Formula; Space group; Functional; Calculated electronic band gap [eV]
MgHfO3; P4mm, tetragonal; PBEsol; 2.05